At the r²SCAN level, interstitial H at the NiAl(110)/N-terminated wurtzite AlN(000-1) coincidence interface (one solute atom per 0.93 nm², with AlN strained 3.7% and -2.7% to fit a 8:11 surface-cell match at 12.4° rotation) (remark: not checked against measurements; an idealized interface, with no sites tried inside the AlN) shows a segregation energy from an interstitial site in bulk NiAl (negative if bound) (most stable site) of -0.88 eV.